Calculated properties

Zr2WSe7 (P21/m) by r²SCAN+rVV10 → ρ$_{calc}$ 6.22 g/cm3, energy relative to the most stable decomposition products 49 meV/atom, cohesive energy per atom 5.03 eV atom⁻¹
CoSiZn$_2$ (P4/nmm) by DFT-r2SCAN → ρ$_{calc}$ 6.54 g/cm3, energy relative to the most stable decomposition products 174 meV/atom, cohesive energy per atom 3.15 eV atom⁻¹, electronic density of states at the Fermi level N(E$_F$) 0.42 per eV per atom
Mn$_3$O$_8$Re (P$\bar{3}$m1) by DFT-r2SCAN → ρ$_{calc}$ 6.42 g/cm3, energy relative to the most stable decomposition products 62 meV/atom, cohesive energy per atom 5.23 eV atom⁻¹
As$_4$Cu$_{29}$MgO$_{40}$ (P$\bar{1}$) by DFT-r2SCAN → ρ$_{calc}$ 5.87 g/cm3, energy relative to the most stable decomposition products 29 meV/atom, cohesive energy per atom 4.16 eV atom⁻¹
HfScSi (Pmc2$_1$) by DFT-r2SCAN → ρ$_{calc}$ 7.10 g/cm3, energy relative to the most stable decomposition products 150 meV/atom, cohesive energy per atom 5.62 eV atom⁻¹, electronic density of states at the Fermi level N(E$_F$) 0.77 per eV per atom
BaMgMoO5 (P-1) by DFT-r2SCAN → ρ$_{calc}$ 4.51 g/cm3, energy relative to the most stable decomposition products 62 meV/atom, cohesive energy per atom 5.70 eV atom⁻¹
FeGe$_4$Mn$_2$MoSm$_2$ (P$\bar{4}$m2) by DFT-r2SCAN → ρ$_{calc}$ 7.71 g/cm3, electronic density of states at the Fermi level N(E$_F$) 0.263 per eV per atom
F$_2$NbO$_4$V (Pna2$_1$) by r²SCAN+rVV10 → ρ$_{calc}$ 4.01 g/cm3, energy relative to the most stable decomposition products 24 meV/atom, cohesive energy per atom 5.99 eV atom⁻¹
PdSiS3 (Pbam), no spin by rev-vdW-DF2 → ρ$_{calc}$ 3.63 g/cm3
Fe$_3$NiY$_6$ (P$\bar{6}$m2) by DFT-r2SCAN → ρ$_{calc}$ 4.95 g/cm3, energy relative to the most stable decomposition products 131 meV/atom, cohesive energy per atom 4.30 eV atom⁻¹, electronic density of states at the Fermi level N(E$_F$) 0.65 per eV per atom
wurtzite HgTe by r²SCAN+rVV10 → ρ$_{calc}$ 7.84 g/cm3, cohesive energy per atom 1.78 eV atom⁻¹, electronic density of states at the Fermi level N(E$_F$) 0.004 per eV per atom [lab value: HgTe (F-43m): density = 8.17 g/cm³, cohesive energy = 295 kJ/mol (heats of formation)]
AsCa$_4$Ga$_5$ (P$\bar{3}$m1) by DFT-r2SCAN → ρ$_{calc}$ 4.16 g/cm3, energy relative to the most stable decomposition products 55 meV/atom, cohesive energy per atom 3.28 eV atom⁻¹, electronic density of states at the Fermi level N(E$_F$) 0.31 per eV per atom
MoO$_7$Pt$_2$ (P$\bar{1}$) by DFT-r2SCAN → ρ$_{calc}$ 9.02 g/cm3, energy relative to the most stable decomposition products 42 meV/atom, cohesive energy per atom 4.82 eV atom⁻¹
InLaNiO$_6$Ru (R3) by r²SCAN+U → ρ$_{calc}$ 7.07 g/cm3, energy relative to the most stable decomposition products 83 meV/atom
CoLa$_{12}$Ni$_6$ (Im$\bar{3}$) by DFT-r2SCAN → ρ$_{calc}$ 6.73 g/cm3, energy relative to the most stable decomposition products 51 meV/atom, cohesive energy per atom 4.35 eV atom⁻¹, electronic density of states at the Fermi level N(E$_F$) 0.75 per eV per atom
Bi$_2$O$_5$Tc (P4/ncc) by r²SCAN+rVV10 → ρ$_{calc}$ 8.55 g/cm3, energy relative to the most stable decomposition products 143 meV/atom, cohesive energy per atom 4.61 eV atom⁻¹